Calculated properties

| Crystal | Symmetry | Method | Remark | Magnetic moment [μB per atom] |
|---|---|---|---|---|
| Fe2Sb | R-3m | DFT (r2SCAN) | the magnetic order is undecided | 1.79 |